DFT results

## Hf2TiNi in P4/mmm, (110) surface, 6.6 Å film
r2SCAN meta-GGA results
mean nearest-neighbour distance: 2.695 Å
separation of the film's two opposite outermost atomic planes: 4.390 Å
separation of the closest pair of atoms: 2.597 Å